First-principles data

DFT-HSE06 run on Pt3SnS8, 2D form finished: computed largest energy gap near the Fermi level = 2.356 eV, computed E_gap (HOMO-LUMO) = 2.356 eV